Computed values

ωB97M-V//r²SCAN+rVV10 run on aniline adsorbed on amorphous SiO2 with 2.1 OSiMe3 and 2.1 OH per nm², coverage 0.69 per nm², intact (remark: not checked against measurements; distant slab atoms move, so it may depend on the cell's size; one small patch, and a learned potential made the glass; the surface is metastable, as it has a lower form) finished: E_ad (negative values indicate attraction to the surface) = -0.88 eV
rev-vdW-DF2//r²SCAN+rVV10 run on B2H6 adsorbed on Si(100)-(2×1), with one Cl on each dimer atom, coverage 0.85 per nm², intact (remark: not checked against measurements) finished: E_ad (negative values indicate attraction to the surface) = -0.17 eV
HSE06-D3//r²SCAN+rVV10 run on Ir(acac)3/hydroxylated α-Al2O3(0001), bridging OH density 15.3 nm⁻², intact molecule, surface coverage 0.73 nm^-2 (remark: not checked against measurements) finished: E_ad (negative values indicate attraction to the surface) = -1.06 eV
r²SCAN+rVV10//rev-vdW-DF2 run on Al(CH3)3 adsorbed on the Ru(0001) surface (remark: the same calculation in rev-vdW-DF2 missed its lab check; some starts fell apart, so it may be short-lived) finished: adsorption energy, with more negative values meaning stronger binding = -2.34 eV, reaction energy of formation from solid aluminum, gaseous CH4 and gaseous H2 = -0.16 eV
RPBE-D3//r²SCAN+rVV10 run on atomic H adsorbed on aminated monoclinic HfO2(001), with 3.8 bridging NH2 and 3.8 bridging OH per nm², 0.95/nm² coverage (remark: not checked against measurements; a self-trapped state could be lower; the gap nearly closes, so it's sensitive to the cell and method; the surface is metastable, as it has a lower form; a bond of the surface opens) finished: E_ad (negative values indicate attraction to the surface) = -0.69 eV, adsorption energy per half H2 molecule consumed, free H2 as reference = 1.60 eV
RPBE//rev-vdW-DF2 run on CH3OH adsorbed on Mo(110) already carrying 7.1 F adatoms per square nanometre, in-plane cell area 1.12 nm² (remark: the same calculation in rev-vdW-DF2 missed its lab check on clean surfaces) finished: adsorption energy, with more negative values meaning stronger binding = -0.11 eV, shift in adsorption energy vs. the clean surface (positive if weaker) = 0.16 eV